In0.0625Al0.9375As–In0.1875Al0.8125P heterointerface, (001) orientation, at the in-plane lattice constant of GaAs; HSE06 + spin-orbit coupling; electron barrier from In0.0625Al0.9375As into In0.1875Al0.8125P: -0.264 eV; hole barrier from In0.0625Al0.9375As into In0.1875Al0.8125P: 0.379 eV; calculated Eg(In0.0625Al0.9375As): 1.92 eV; calculated Eg(In0.1875Al0.8125P): 2.04 eV
Sr3Pd gate on Al2O3; r2SCAN (remark: a learned potential made the glass); work function of the separated electrode: 2.55 eV
Fm-3m Al(111) on P6322 BaAl2O4(10-10), fit 2; r²SCAN+rVV10 (remark: this method failed a lab check: work of separation); work of separation: 1.29 J m-2
NiAl(110) on Sr-ended SrHfO3(101) (orthorhombic perovskite structure); r²SCAN+rVV10 (remark: this method failed a lab check: a work of adhesion's change between two substrates); work of separation: 1.54 J m-2; effective work of adhesion min(W_sep, 2γ_metal): 1.54 J m-2; θc: 103 deg
I-42m Cu2HgGeS4(001) on Fd-3m Co3O4(100); r²SCAN+rVV10 with HSE06 band edges; hole barrier from Cu2HgGeS4 into Co3O4: 1.31 eV; electron barrier from Co3O4 into Cu2HgGeS4: -0.806 eV
A15 Nb3Au (110) grown on hexagonal WC (10-10); r²SCAN+rVV10; work of separation: 5.69 J m-2; minimum atom–atom distance between film and substrate: 2.04 Å; work function difference (Nb3Au minus WC): -1.30 eV
hexagonal MoP (10-10) grown on zircon-type ThSiO4 (110); r²SCAN+rVV10 (remark: this method failed a lab check: work of separation); work of separation: 0.605 J m-2
body-centered cubic K (111) grown on rhombohedral RbLaO2 (0001), lattice match 2; r²SCAN+rVV10; minimum atom–atom distance between film and substrate: 2.70 Å; interface dipole (ID): 2.96 eV
cubic Laves phase LuIr2 (110) contact on cubic InP (110); r²SCAN+rVV10 with HSE06 band edges (remark: this method failed a lab check: a barrier's change between two metals on one substrate); n-type SBH: 0.333 eV; p-type SBH: 1.05 eV
vertical LaOCl/MoTeSe heterostructure of monolayers; r²SCAN+rVV10 with HSE06 band edges (remark: this method failed a lab check: barrier for holes); hole barrier from MoTeSe into LaOCl: 2.30 eV
orthorhombic Cu3AsS4 (010) grown on t-HfO2 (101); r²SCAN+rVV10; work of separation: 0.812 J m-2; minimum atom–atom distance between film and substrate: 2.07 Å; interface dipole (ID): 0.287 eV
Cmcm ZrSi(111) on I41/amd BaCu2O2(112); r²SCAN+rVV10 with HSE06 band edges (remark: this method failed a lab check: a barrier's change between two metals on one substrate); n-type SBH: 0.500 eV; p-type SBH: 2.08 eV